Simulation summary

| Compound | Space group | Case | Theory | Average surface energy of the two slab faces [J m-2] | Tensile surface stress averaged over both faces and all in-plane directions [N/m] |
|---|---|---|---|---|---|
| Mg2Cd2Te3Se | C2 | (11-1) surface, ending in Mg over Te and, on the other side, ending in MgCdTeSe over CdTe | r2SCAN+rVV10 | 0.46 | 0.2 |
| Sc2Cu2Zn3 | C2/m | (001) surface, ending in Sc over Cu and, on the other side, ending in Zn over Zn | r2SCAN | 1.50 | 1.2 |
| GeS5Sc7 | Cmcm, No. 63 | (0 0 1)-oriented surface, terminated by a half layer of S over Sc, S and Sc and, on the other side, terminated by a half layer of S over Sc | r2SCAN | 1.04 | 1.0 |
| Ni2AlO4 (nickel aluminum oxide) | Fd-3m, No. 227 | (1 0 0)-oriented surface, terminated by Ni2O4 over Al and, on the other side, terminated by Al over Ni2O4 | r2SCAN | 1.25 | -0.2 |
| Ca6Sn2Ge | P-62m | (0001) surface, ending in Ca3Ge over Ca3Sn2 and, on the other side, ending in Ca3Sn2 over Ca3Ge | r2SCAN | 0.83 | -0.5 |
| Cu3Co(PO4)4 | Pm | (010) surface, ending in 1.5 O (out of 2 O) over CuCoP2O4 and, on the other side, ending in 0.5 O (out of 2 O) over 2 O, Cu2P2O4, 2 O, 2 O and CuCoP2O4 | r2SCAN | 0.50 | 0.9 |
| BaO2Se2SrZn2 | P3m1, No. 156 | (10-10)-oriented surface, terminated by a half layer of Zn2O2 over BaSe and, on the other side, terminated by a half layer of Zn2O2 over SrSe | r2SCAN | 0.47 | 0.3 |
| TaNb2Ir | P42/mmc | (100) surface, ending in half a plane of Nb over Ta2Ir and, on the other side, ending in half a plane of Nb over Nb2Ir | r2SCAN | 2.91 | 3.1 |
| Y4TaN5 (yttrium tantalum nitride) | I4, No. 79 | (1 0 1)-oriented surface, terminated by Y over N, Y, N and Ta and, on the other side, terminated by N over Y | r2SCAN | 1.60 | 0.6 |
| SrPt2Ge2 | P4/nmm | (001) surface, ending in Sr over Pt and, on the other side, ending in Ge over 2 Pt | r2SCAN | 1.05 | 0.2 |
| Zr-Pt compound Zr9Pt11 | I4/m, No. 87 | (1 0 1)-oriented surface, terminated by Pt over Pt and Zr and, on the other side, terminated by Pt over Zr and Pt | r2SCAN | 1.68 | 1.5 |
| HfNiGa | P-62m | (11-20) surface, ending in 2 Ga over 3 Ni and, on the other side, ending in Ga over 2 Hf | r2SCAN | 2.22 | 2.2 |
| Zr-Ni-Al compound Zr2NiAl3 | R-3m, No. 166 | (0001)-oriented surface, terminated by 3 Al over Zr and, on the other side, terminated by Zr over Ni | r2SCAN | 2.06 | 1.0 |
| Ba3ScTe5 (barium scandium telluride) | P6_3/mcm, No. 193 | (10-11)-oriented surface, terminated by Ba over Te and, on the other side, terminated by ScTe2 over Ba | r2SCAN+rVV10 | 0.60 | 0.4 |
| Sc2Pd2In | P4/mbm | (110) surface, ending in 2 In over Sc and, on the other side, ending in Sc over Pd | r2SCAN | 1.49 | 1.2 |
| Sr3CoRuO6 (strontium cobalt ruthenium oxide) | C2/c, No. 15 | (1 0 0)-oriented surface, terminated by O over SrCo and, on the other side, terminated by O over Sr | r2SCAN+U | 1.08 | 1.2 |